Computed values

Crystal & Space group & System & Functional & Result \\
\hline
Ti$_{6}$ON$_{5}$ & No. 12 & wavelength: 633, thickness: 10 & DFT (r2SCAN) & smallest principal plasma frequency ħω_p 4.03 eV; plasma frequency anisotropy ω$_{p}$,mid/ω$_{p}$,max along the principal axes 0.97; reflectance R at λ = 633 nm 80 %; localised surface plasmon Q factor (−ε$_{1}$/ε$_{2}$) for 633 nm light 2.00; lightness index L* 89; CIELAB a* -1 \\
Sc$_{2}$ZrN$_{3}$ & No. 71 & - & DFT (r2SCAN) & smallest principal plasma frequency ħω_p 5.47 eV; plasma frequency anisotropy ω$_{p}$,mid/ω$_{p}$,max along the principal axes 1; α$_{sol}$ (flat surface) 41 %; daylight transmittance at a film thickness of 10 nm 94 %; localised surface plasmon Q factor (−ε$_{1}$/ε$_{2}$) for 633 nm light 1.20; reflectance R at λ = 633 nm 51 % \\